Calculated properties

Compound; Symmetry; Case; Theory; Remark; Result
Pt3Ti2CuAl6; Cmmm; -; r2SCAN; -; DOS within ~0.4 eV of E_F 0.452 states/eV per atom
Fe2Pd2Ni5; C2/m; (010)-plane biaxial strain: +3%, cell clamped out of plane; SevenNet-l3i5 (machine-learned potential); -; "E_strained − E_unstrained 25.58 meV per atom; avg. in-plane stress (+ = tension) 10.53 GPa"
GeC; R3m; -; HSE06; -; computed band gap E_g 2.84 eV
Fe5CoGa2; Pbam; -; WC; -; "DOS within ~0.4 eV of E_F 0.696 states/eV per atom; spin polarization near E_F -62.78 %; largest local magnetic moment (spin contribution) 2.446 Bohr magnetons"
Y6CoBiSb; P-6; -; PET-MAD-S 1.6 (machine-learned potential); -; atomic volume 27.3 Å3/atom
Au3Sn4; R-3m; -; HSE06; -; atomic volume 24.2 Å3/atom
Ta11Cr; Cmmm; (100)-plane biaxial strain: +1.6%, cell clamped out of plane; PET-OMat-S (machine-learned potential); -; "E_strained − E_unstrained 10.79 meV per atom; avg. in-plane stress (+ = tension) 5.934 GPa"
Li4CdN2; C2/m; (0001) biaxial strain, ε = +2.4%; HSE06; doubtful; extinction coefficient at 589 nm 0.000